We ran HSE06 on the W_Hf-Ga_Hf associate in HfZrO4 in No. 7 (polar orthorhombic phase, Hf and Zr in alternate (001) planes, charge 0, spin 1/2, about C1 symmetry, nucleus: W with 7 O at 1.89 to 2.28 Å, part of the defect and with the most spin) (remark: transition-metal guests' couplings missed their lab check; much of the isotropic part may be the PAW potential's error; the PAW potential made test molecules' isotropic parts too large; the orbital term is left out, and may be large; the isotropic part lacks core polarization; in a test radical the isotropic part was over 25% off the all-electron value) and found that its isotropic ¹⁸³W hyperfine coupling a is -179 MHz.